According to rev-vdW-DF2, Co(iPr-amd)2 adsorbed on Co/Si-terminated CoSi(100) precovered with 0.6 iPr-amd per nm² (1.56 nm² cell, iPr-amd: N,N'-diisopropylacetamidinate) (remark: an adsorbed state may be short-lived) has a shortest Co–Si bond length between adsorbate and surface of 2.27 Å, a shortest Co(adsorbate)–Co(surface) bond length of 2.64 Å, a shortest N–Co bond length between adsorbate and surface of 1.99 Å, a max. C-C bond length (adsorbate) of 1.54 Å, a length of the longest Co-N bond within the adsorbed species of 2.06 Å and a length of the longest C-N bond within the adsorbed species of 1.51 Å.